Si6C5Ge [#6], substitutional P on the C site (PC) (site 5 of 5), 10% P substitution by r2SCAN+rVV10 → density of states within about 0.4 eV of the Fermi energy 0.113 states/eV per atom
Ba2SnBiO6 [#225] by r2SCAN meta-GGA → density of states within about 0.4 eV of the Fermi energy 0.102 states/eV per atom